DFT results

With r²SCAN with HSE06 band edges, we obtain for the Sn_Si defect in Si2CN4 (silicon carbodiimide nitride) (Aea2) (remark: may be too deep; such peaks were too low in GaN) an emission peak energy for radiative hole capture in charge state -2 of 2.31 eV.

With HSE06, we obtain for the Sr_Zr-C_O associate in monoclinic zirconium(IV) oxide (charge -1, spin 1/2, on the O site with 3 Zr at a mean 2.09 Å, about C1 symmetry, nucleus: O with 1 C at 1.44 Å and 3 Zr at 2.22 to 2.25 Å, 1.44 Å from the atom with the most spin) a ¹⁷O Fermi contact term of -9.64 MHz, an A_dip(¹⁷O) (A∥ = A_iso + 2A_dip) of -12.1 MHz, an electric quadrupole interaction constant eQV_zz/h of O-17 of -6.83 MHz, an EFG asymmetry parameter η of 0.40, an integrated spin magnetization in the atom's Voronoi volume of 0.074 electrons and an integrated s spin density inside the atomic PAW sphere of 0.001 electrons.